Task: estimate the r²SCAN result for Cu₇Ag (Fm-3m, cubic).
Answer: E_form 0.07 eV atom⁻¹

Q: What does r2SCAN+D3(BJ) give for C₅H₅BrIN (P2₁/m, monoclinic)?
A: The E_form is -0.14 eV atom⁻¹.

Task: estimate the rev-vdW-DF2 result for Ga₃B₅N₅P₃ (P3m1, trigonal).
Answer: E_form 0.01 eV atom⁻¹

Task: estimate the PBEsol result for LiCuAlGaSe₄ (Aem2, orthorhombic).
Answer: E_form -0.73 eV atom⁻¹